When monoclinic AlCu (space group P2/m) is calculated with HSE06, the computed electronic band gap is 0.00 eV. When AlCu (body-centered orthorhombic) is measured, the band gap is 0 eV (metallic, no gap).

We ran PBEsol on orthorhombic NiTiGe (space group Pnma) (-2% axial strain in the [010] direction) and found that its lowest optical phonon frequency at Γ (imaginary shown as negative) is 114.9 cm^-1.

When monoclinic InHg$_2$CuTe$_4$ (space group Cm) (+1.2% isotropic strain within the (010) plane) is calculated with MACE-MPA-0 (machine-learned potential), the mean atomic volume is 34.5 Å3/atom.

We ran B1WC on Cs3TeO4H (space group P-43m) and found that its computed direct band gap is 2.243 eV.